Simulation summary

interstitial H at the (114)[1-10] symmetric tilt grain boundary in C11b MoSi2 (best interstitial site found, one segregated atom per 0.81 nm² of boundary plane) was studied in r2SCAN meta-GGA (remark: not checked against measurements), where its segregation energy from an interstitial site in bulk MoSi2 (negative if bound) equals -0.89 eV.